InAl2P3 (P3m1, No. 156) | r2SCAN | V/N 22.1 Å^3/atom